{"compound": "monoclinic Sn3GeSSe7", "space_group": "Pm", "method": "SevenNet-0+D3(BJ) (machine-learned potential)", "lowest zone-centre optic mode frequency (negative when imaginary) [cm⁻¹]": 19.13}
{"compound": "trigonal Al2NP", "space_group": "P3m1", "system": "(11-20)-oriented surface, film 7.0 angstroms in thickness", "method": "HSEsol", "calculated min. direct gap [eV]": 2.332}
{"compound": "Ag", "space_group": "Fm-3m", "system": "(111) surface, 9.4 Å film", "method": "DFT-PBEsol", "mean nearest-neighbour distance [Å]": 2.848, "extent of the slab's atomic coordinates along the surface normal [Å]": 6.961, "min. internuclear distance [Å]": 2.843}
{"compound": "SrHfO3", "space_group": "Cmcm", "measured": "SrHfO3 (cubic perovskite, Pm-3m): band gap 6.1 eV", "method": "DFT (LDA)", "calculated maximum gap around the Fermi energy [eV]": 3.967, "calculated E_gap (HOMO-LUMO) [eV]": 3.967}
{"compound": "rhombohedral NiCu3", "space_group": "R-3m", "system": "(11-20)-oriented surface, film 3.7 angstroms in thickness", "method": "DFT (LDA)", "mean nearest-neighbour distance [Å]": 2.360, "extent of the slab's atomic coordinates along the surface normal [Å]": 2.377, "min. internuclear distance [Å]": 2.208}
{"compound": "K2WBr6", "space_group": "Fm-3m", "measured": "K2WBr6 (phase not stated): formation enthalpy -1085 kJ/mol, or -1.249 eV/atom (single crystal, 298 K)", "method": "DFT-PBE", "formation energy [eV atom⁻¹]": -1.10}
{"compound": "orthorhombic WMoN2", "space_group": "Imm2", "system": "(100)-oriented surface, film 5.7 angstroms in thickness", "method": "rev-vdW-DF2", "workfunction [eV]": 4.65}
{"compound": "monoclinic Cu2ScAlO4", "space_group": "P2/m", "system": "neutral interstitial O (O(i)), 32-atom host supercell", "method": "DFT-PBEsol", "maximum change in position of a host atom [Å]": 0.383}
{"compound": "monoclinic PdSeS", "space_group": "P21/c", "method": "r2SCAN+rVV10", "lattice parameter a [Å]": 5.596, "length of lattice vector b [Å]": 5.706, "unit-cell parameter c [Å]": 7.728}
{"compound": "monoclinic Hf2ZrSe3Te3", "space_group": "Cm", "system": "2D sheet, 1 monolayer", "method": "DFT (LDA)", "DOS near EF (about ±0.2 eV) [states/eV per atom]": 0.204}
{"compound": "beta-Sn3N4", "space_group": "P63/m", "method": "PBE+D3(BJ)", "lowest zone-centre optic mode frequency (negative when imaginary) [cm⁻¹]": -97.30}
{"compound": "monoclinic NbMoS4", "space_group": "C2/m", "system": "2D sheet, 1 monolayer", "method": "PBE+D3(BJ)", "DOS near EF (about ±0.2 eV) [states/eV per atom]": 0.496}